antipolar orthorhombic (Pbca) Hf0.5Zr0.5O2 with Si on 3.12% of the cation sites and uncompensated vacancies on 3.12% of the O sites, stress-free, one quasi-random Zr16Hf15SiO62 cell by DFT (r2SCAN) (remark: not checked against measurements; an electronic state is unsure) -> smallest of the three pseudocubic lattice parameters 5.025 Å, intermediate pseudocubic lattice parameter 5.052 Å, longest pseudocubic lattice constant 5.253 Å
antipolar Pbca-Hf₀.₅Zr₀.₅O₂ with 6.25% of the host cations replaced by holmium and 1.56% of the oxygen sites left vacant to compensate, stress-free, Hf₁₅Zr₁₅Ho₂O₆₃ SQS supercell, one configuration by r2SCAN+rVV10 (remark: not checked against measurements) -> smallest of the three pseudocubic lattice parameters 5.028 Å, intermediate pseudocubic lattice parameter 5.093 Å, longest pseudocubic lattice constant 5.253 Å